ωB97X-D3(BJ) predicts that the reactant complex (RC) of the protolysis Pt(CH₃)(OH)(CO)₂(g) + H₂O(g) → Pt(OH)₂(CO)₂(g) + CH₄(g) (spin-zero state) has an entropy difference ΔS vs. free reactants (298 K, 1 bar) of -126.6 J/(mol K) and a sum of Hirshfeld atomic charges Σq over the fragment from reactant 1 of 0.09 e.

DD-r2SCAN predicts that the (Fᵢ–Li_Ga) defect complex in GaN (net magnetization 0 μB (q = +1), 1 μB (q = 0)) (remark: the same atoms are lower as another defect; the spin is unsure; may be a broken-symmetry spin state; such values missed their lab check) has a ħΩ (charge +1, +1/0 configuration coordinate) of 29 meV, a Franck–Condon shift dFC in charge state 0, from the geometry of charge state +1 of 0.86 eV, a Huang–Rhys factor S for relaxation in charge state 0 from the geometry of charge state +1 of 25, a ħΩ (charge 0, +1/0 configuration coordinate) of 31 meV and an emission linewidth at 0 K for electron capture by the +1 charge state of 0.38 eV.

ωB97X-D3(BJ) gives the silyl-transfer reaction IrCl(CO)₃ + SiH₂Cl₂ → Ir(SiHCl₂)(CO)₃ + HCl in the gas phase a 298 K reaction entropy at 1 bar of -16.7 J/(mol K) and a zero-point vibrational energy contribution to the heat of reaction of -6.0 kJ/mol.

harmonic transition-state theory on r2SCAN+rVV10//rev-vdW-DF2 predicts that adsorbed SiH₃CH₃ → adsorbed SiH₂CH₃ + adsorbed H on Co/Si-terminated CoSi(100) bearing 1.3 iPr-amd ligands per nm² (1.56 nm² cell, iPr-amd: N,N'-diisopropylacetamidinate) (remark: the same calculation in rev-vdW-DF2 missed its lab check on clean surfaces' barriers; it may split as it lands; the slab's lower magnetic state isn't used) has a log10 of the forward rate coefficient in s⁻¹ at 200 °C of 11.3, a log10 of the forward rate coefficient in s⁻¹ at 300 °C of 11.6 and a log10 of the forward rate coefficient in s⁻¹ at 400 °C of 11.9.

RPBE//rev-vdW-DF2 gives the reaction N2* → 2 N* on Si-terminated NbSi2(10-12) precovered with 5.9 N per nm² (simulation cell of 1.53 nm² in the surface plane) (remark: the surface itself rearranges; the layer rearranges into a lower form than its reference; counts from the reactant's rearranged layer) an ETS − E(separately adsorbed products) of 1.79 eV.

CCSD(T)//ωB97X-D3(BJ) gives the gas-phase dissociative electron attachment e⁻ + c-C4H3F5 → C4H3F4⁻ (SMILES F[C]1CC(F)C1(F)F) + F (parent molecule: 1,1,2,2,3-pentafluorocyclobutane) (remark: not checked against measurements) a thermodynamic threshold (T = 0 K) of 3.57 eV.

DFT (r2SCAN) gives O-site Cl in amorphous In-Zn mixed oxide ([In]:[Zn] = 1:5) (remark: a learned potential made the glass; not checked against measurements; the sites that gave a value needn't be typical) a σ(ΔE_rxn) over sites for filling V_O from ½Cl₂ (q = 0 → +1, EF = EC) of 0.19 eV and a σ(ΔE_rxn) over sites for filling V_O from ½Cl₂ (q = +2 → +1, EF = EC) of 0.34 eV.

DFT (r2SCAN) predicts that one I atom captured by the Ta monovacancy in TaN in No. 187 (I coordinated by 6 N and 8 Ta) (remark: not checked against measurements; the small cell strains the interstitial, raising its energy) has an Eb of interstitial I to the vacancy (no ZPE, Eb > 0 for attraction) of 10.45 eV and an Eb of interstitial I to the vacancy (with ZPE, Eb > 0 for attraction) of 10.47 eV.